Calculations on a (11-20) slab of rhombohedral ordered AlP0.2As0.8 (space group #160) (8.0-Å-thick slab) with PBE+D3 yield a calculated bandgap energy of 1.22 eV.
With DFT (PBE), we obtain for wurtzite aluminium phosphide (space group #186) an ε(0) of 10.5. When AlP (zincblende, F-43m) is measured, the static permittivity is 9.8.
With DFT-LDA, we obtain for the (001) surface of rock-salt AgCl (space group Fm-3m) (5.4 Å film) a VBM depth below vacuum of 5.97 eV. In experiments on AgCl (Fm-3m), the ionisation energy is 6 eV (photoemission threshold).
With PBE+D3(BJ), we obtain for a neutral Te-on-Bi antisite defect (site 2 of 2) in rhombohedral BiSScTe2 (space group #160) (periodic cell with 30 atoms) a density of states N(E) averaged over approximately E_F ± 0.4 eV of 0.225 states/eV per atom.
With HSE06@PBE, we obtain for a (010) slab of monoclinic ordered In0.8Ga0.2P0.8As0.2 (space group #8) (6.2-Å-thick slab) a calculated E_g^dir of 1.284 eV.
Calculations on a (001) film of Ru2Al3 (about 7 Å thick, with Cu for the outermost Al) with DFT (PBEsol) yield a mean nearest-neighbour distance of 2.559 Å, a vertical distance between the top and bottom atoms of 5.435 Å and a distance from a substituent to the closest unsubstituted atom of the slab of 2.556 Å.
With WC, we obtain for a neutral missing Si atom in 3R-calcium disilicide (space group #166) (48-atom simulation cell, -1.2% equibiaxial strain parallel to (0001)) a density of states N(E) averaged over approximately E_F ± 0.4 eV of 0.291 states/eV per atom.
With DFT (PBEsol), we obtain for SiC (space group P3m1) an a-axis lattice constant of 3.086 Å and a c of 12.62 Å.
Calculations on a substitutional P impurity at the O site (next to 1 Si) in cubic ordered Mg2Sn0.5Si0.5O4 (space group #216) (x_P = 12.5%) with r2SCAN meta-GGA yield a total spin moment m_s of the cell of 1 Bohr magnetons and a maximum local spin moment of 0.377 Bohr magnetons.
With DFT (PBEsol), we obtain for trigonal S2Se2SnW (space group #156) a density of states N(E) averaged over approximately E_F ± 0.4 eV of 0.269 states/eV per atom.
With PET-MAD-S 1.6 (machine-learned potential), we obtain for a (100) slab of tetragonal As2PbPd2 (space group #129) (4.4-Å-thick slab) a surface formation energy of 0.34 J/m².
Calculations on a (11-20) slab of 9R-zinc(II) sulfide (space group #160) (7.7-Å-thick slab) with r2SCAN meta-GGA yield an electron affinity χ of 3.37 eV. In experiments on ZnS (phase not stated), the electron affinity is 3.82 eV (300 K).
With RPBE, we obtain for tetragonal CrNNb (space group #129) a density of states N(E) averaged over approximately E_F ± 0.2 eV of 0.393 states/eV per atom.
Calculations on a (110) slab of cubic MgTi (space group #221) (11.8-Å-thick slab) with r2SCAN meta-GGA yield a surface formation energy of 1.48 J/m².
With r2SCAN meta-GGA, we obtain for monoclinic Cd3Os4Si3 (space group #12) an a-axis lattice constant of 14.30 Å, a b of 3.008 Å and a c of 7.223 Å.
With PW91, we obtain for WMo3Te8 (space group Pmm2) (remark: doubtful) an electron effective mass of 0.49 m_e.
With DFT (PBEsol), we obtain for In3GaSc2N6 (space group Cm) a calculated bandgap energy of 1.10 eV.
With DFT (PBE), we obtain for a substitutional As impurity at the Si site in orthorhombic titanium monosilicide (space group #65) (+0.8% biaxial strain in the (010) plane, 1/16 doping) (remark: doubtful: it includes the strain energy of another functional's geometry) an energy of substitution of 0.08 eV.
With PBE+D3(BJ), we obtain for monoclinic PdPtS4 (space group #10) an E_f of -0.38 eV per atom.
Calculations on a substitutional B impurity at the C site in dolomite (C2CaMgO6) (substitution level 1/8) with DFT (PBEsol) yield a total spin moment m_s of the cell of 1 Bohr magnetons and a maximum local spin moment of 0.223 Bohr magnetons.
With DFT (PBEsol), we obtain for tetragonal C5Ta2TiW2 (space group #139) a volume per atom of 10.5 Å³ per atom.
Calculations on a neutral missing O atom in rhombohedral ordered Mg0.5Zn0.5O (space group #166) (periodic cell with 28 atoms) with DFT (PBE) yield a calculated largest gap near E_F of 2.366 eV and a calculated gap between the highest occupied and lowest unoccupied levels of 2.366 eV. Experiment gives Mg0.5Zn0.5O (alloy) a band gap of 4.5 eV (film, metastable solid solution).
Calculations on a sheet of Janus SSeSn (3 layers thick) with revPBE+D3(BJ) (remark: doubtful) yield a VBM depth below vacuum of 5.54 eV.
With r2SCAN meta-GGA, we obtain for rhombohedral ordered Mg0.5Cd0.5S (space group #160) an E_f of -1.22 eV per atom.
With PBE+D3(BJ), we obtain for monoclinic PtS2Se2Sn (space group #6) a volume per atom of 21.3 Å³ per atom.
With DFT (PBEsol), we obtain for tetragonal CCaO (space group #107) a density of states N(E) averaged over approximately E_F ± 0.2 eV of 0.459 states/eV per atom and an average v_F of 4.606 10⁵ m/s.
Calculations on Ta substituting for Ti (11-fold site) in Ti (space group P6/mmm) (1 in 36) with DFT-LDA yield an a-axis lattice constant of 4.462 Å, a c of 2.765 Å, a mean dopant-site bond length (CN = 11) of 2.815 Å and a volume change per atom of 0.316 %.
With PET-OMat-S (machine-learned potential), we obtain for the (001) surface of Li2AgSn2 (space group I41/amd) (9.9 Å film) a surface formation energy of 0.87 J/m².
With DFT (PBE), we obtain for a (11-20) slab of rhombohedral Ge2PbSi (space group #160) (8.5-Å-thick slab) a mean nearest-neighbour distance of 2.516 Å, a film thickness measured between the outermost atomic centers of 7.683 Å and a minimum interatomic distance of 2.426 Å.
Calculations on orthorhombic CoMnNiPt (space group #25) with SevenNet-0 (machine-learned potential) yield a lowest zone-center optical phonon frequency (negative if imaginary) of 94.29 cm-1.
With DFT (PBE), we obtain for a substitutional S impurity at the O site in tetragonal Mg6O2PbSn (space group #139) (substitution level 1/6) a density of states N(E) averaged over approximately E_F ± 0.4 eV of 0.156 states/eV per atom.
Calculations on a substitutional Ti impurity at the Al site in trigonal Al2As6Ga3Sc (space group #157) (substitution level 1/6) with DFT (PBEsol) (remark: doubtful: the moment doesn't fit the electron count, so bands are partly filled on this k-mesh) yield a total spin moment m_s of the cell of 0.750 Bohr magnetons and a maximum local spin moment of 0.389 Bohr magnetons.